Simulation summary

AM05 gives Nb3Co3GeSi2 in P-6, no. 174 an average DOS within approximately ±0.2 eV of the Fermi level of 0.907 states/eV per atom. PBE+D3 gives Au3CuSn4 in P2/m, no. 10 (-2.4% biaxial strain in (010), no Poisson relaxation) an average DOS within approximately ±0.2 eV of the Fermi level of 0.321 states/eV per atom. DFT (PBE) gives Ru2PtCoSi4 in Pm, no. 6 an average DOS within approximately ±0.2 eV of the Fermi level of 0.364 states/eV per atom, a spin polarisation in the vicinity of the Fermi level of -22.31 % and a largest single-site spin moment (m_max) of 0.407 Bohr magnetons. r²SCAN+D3(BJ) predicts that CuAlAsBr in R3m, no. 160 has an average DOS within approximately ±0.2 eV of the Fermi level of 0.400 states/eV per atom and a mean Fermi velocity ⟨vF⟩ of 6.310 10⁵ m/s. SCAN gives Heusler FeCo2Ge (remark: doubtful) an average DOS within approximately ±0.2 eV of the Fermi level of 0.162 states/eV per atom and a spin polarisation in the vicinity of the Fermi level of 81.96 %. DFT (r2SCAN) gives Cd3Cu3P4 in P-42m (at 6 GPa) (remark: doubtful) an average DOS within approximately ±0.2 eV of the Fermi level of 0.479 states/eV per atom. AM05 gives IrCo in R-3m, no. 166 (remark: not the ground state) an average DOS within approximately ±0.2 eV of the Fermi level of 1.380 states/eV per atom, a mean Fermi velocity ⟨vF⟩ of 3.987 10⁵ m/s, a spin polarisation in the vicinity of the Fermi level of -5.21 % and a largest single-site spin moment (m_max) of 1.297 Bohr magnetons. vdW-DF2 predicts that HfTaC2 in R-3m, no. 166 has an average DOS within approximately ±0.2 eV of the Fermi level of 0.252 states/eV per atom. vdW-DF-C09 predicts that Ag3Cu3Sn2 in Pm, no. 6 ((001) biaxial strain, ε = +0.75%) has an average DOS within approximately ±0.2 eV of the Fermi level of 0.238 states/eV per atom. DFT (PBE) gives ZrVSiGe in Pmm2, no. 25 ((001) biaxial strain, ε = -1.2%) an average DOS within approximately ±0.2 eV of the Fermi level of 0.907 states/eV per atom, an E_strain of 3.558 meV per atom and a mean in-plane stress (negative in compression) of -2.902 GPa. DFT (PBE) predicts that SnCdSeTe in P4/mmm, no. 123 has an average DOS within approximately ±0.2 eV of the Fermi level of 0.187 states/eV per atom and a mean Fermi velocity ⟨vF⟩ of 6.947 10⁵ m/s. PBE+D3(BJ) predicts that silver aluminate (AgAlO2) in P4/mmm, no. 123 (remark: doubtful) has an average DOS within approximately ±0.2 eV of the Fermi level of 0.137 states/eV per atom. DFT (PBEsol) gives Ti3Co3Ge2Si in P-6, no. 174 an average DOS within approximately ±0.2 eV of the Fermi level of 0.771 states/eV per atom. DFT-LDA gives GdNi2 in Fd-3m, no. 227 an average DOS within approximately ±0.2 eV of the Fermi level of 0.508 states/eV per atom and a largest single-site spin moment (m_max) of 6.894 Bohr magnetons. DFT (r2SCAN) predicts that TiPtSe4 in P2/m, no. 10 (remark: doubtful) has an average DOS within approximately ±0.2 eV of the Fermi level of 0.143 states/eV per atom. DFT (PBE) predicts that Fe2CoPd in P4/mmm, no. 123 has an average DOS within approximately ±0.2 eV of the Fermi level of 0.692 states/eV per atom, a mean Fermi velocity ⟨vF⟩ of 3.342 10⁵ m/s, a spin polarisation in the vicinity of the Fermi level of -56.17 % and a largest single-site spin moment (m_max) of 2.875 Bohr magnetons.